| crystal | system | functional | remark | result |
|---|---|---|---|---|
| amorphous SiO₂ with 4.1 OH/nm² | reaction [CH3O3S]* + Mo(CO)6 → [CH3O3S]Mo(CO)5* + CO at a full inhibitor layer of methanesulfonic acid (bound by MeSO3H + OH* → CH3SO3* + H2O; 3.4 per nm²), 1.45 nm² supercell, gas pressure 10 Pa | transition-state theory on rev-vdW-DF2//r²SCAN+rVV10 | not checked against measurements; one patch of a glass that a learned potential made; the slab has a lower form; with estimated vibrations | Arrhenius activation energy referenced to the adsorbed state at 250 °C 1.53 eV; log10 of the rate constant from the adsorbed state in s⁻¹ at 250 °C -1.8; log10 of the reverse rate constant in s⁻¹ at 250 °C 8.3; Arrhenius desorption energy E_des of the gaseous product, T = 250 °C 0.09 eV; log10(k_des/s⁻¹) of the gaseous product at 250 °C 12.7; log10 of the reaction probability per impingement at T = 250 °C -14.6 |
| amorphous Si₃N₄ with 4.3 NH₂ and 4.3 NH per 100 Å² of surface | reaction C2H3O2* + H2O → AcOH + OH* at a full inhibitor layer of acetic acid (bound by AcOH + NH2* → C2H3O2* + NH3; 4.3 per nm²), 1.16 nm² supercell, gas pressure 10 Pa | transition-state theory on rev-vdW-DF2//r²SCAN+rVV10 | r2SCAN+rVV10 missed its lab check on layers' densities and losses; its edge-sharing tetrahedra may be unusually reactive; one patch of a glass that a learned potential made; the saddle covers only part of the step; the slab has a lower form; the top comes before the co-reactant splits | Arrhenius activation energy referenced to the adsorbed state at 250 °C 0.88 eV; log10 of the rate constant from the adsorbed state in s⁻¹ at 250 °C 2.8; log10 of the reverse rate constant in s⁻¹ at 250 °C 0.8; log10 of the reaction probability per impingement at T = 250 °C -8.8 |